Computed values

crystal & symmetry & system & functional & result \\
\hline
Al$_{3}$P$_{2}$As & P3m1, no. 156 & (0001) plane strained biaxially by +2.25%, remaining dimensions unchanged & GGA-PBEsol & E(ε) − E(0) 12.78 meV per atom; average in-plane stress (σ$_{xx}$ + σ$_{yy}$)/2 (tensile > 0) 4.115 GPa \\
FePtRhGe & F$\bar{4}$3m, no. 216 & - & r²SCAN & formation energy -0.21 eV/atom \\
CaLaCeZn & I4/mmm, no. 139 & - & PET-OMat-S (machine-learned potential) & VRH shear modulus G 16.39 GPa; E$_{VRH}$ 41.11 GPa; C$_{11}$ 58.41 GPa; C$_{12}$ 12.25 GPa; C$_{13}$ 20.18 GPa; C$_{33}$ 33.49 GPa \\
Sc$_{2}$HfIr$_{2}$ & P$\bar{3}$m1, no. 164 & +1.5% [11$\bar{2}$0] uniaxial strain & r²SCAN & mean ε$_{trans}$ -0.531 % \\